A substitutional Cr impurity at the Ga site in monoclinic ZnGaInO4 (P2/m) (Ga and Zn ordered in rows, charge +2, spin 1/2, about Cs symmetry, nucleus: In with 6 O at 2.14 to 2.40 Å, 3.61 Å from the atom with the most spin) was studied in HSE06 hybrid DFT (remark: the isotropic part lacks core polarization), where its ¹¹⁵In HFC tensor principal value closest to zero equals 14.6 MHz, its A(¹¹⁵In) principal value (second largest in magnitude) equals 14.6 MHz and its ¹¹⁵In HFC tensor principal value of greatest magnitude equals 15.4 MHz.
Within HSE06 hybrid DFT, a substitutional C impurity at the O site adjacent to a vacancy on the O sublattice in bixbyite In2O3 (Ia-3) (charge +1, spin 1/2, about C1 symmetry, nucleus: In with 1 C at 2.11 Å and 4 O at 2.11 to 2.26 Å, 2.11 Å from the atom with the most spin) (remark: this charge is never the stable one; the isotropic part lacks core polarization) is found to have a ¹¹⁵In HFC tensor principal value closest to zero of -313 MHz, an A(¹¹⁵In) principal value (second largest in magnitude) of -323 MHz and a ¹¹⁵In HFC tensor principal value of greatest magnitude of -331 MHz.
A vacancy of P in zinc-blende InP (F-43m) (charge +2, spin 1/2, about C3v symmetry, nucleus: In with 4 P at 2.55 to 2.59 Å, 3.98 Å from the atom with the most spin, mean of 6 alike) was studied in HSE06 hybrid DFT (remark: this charge is never the stable one; the isotropic part lacks core polarization), where its ¹¹⁵In HFC tensor principal value closest to zero equals 29.8 MHz, its A(¹¹⁵In) principal value (second largest in magnitude) equals 30.4 MHz and its ¹¹⁵In HFC tensor principal value of greatest magnitude equals 36.3 MHz.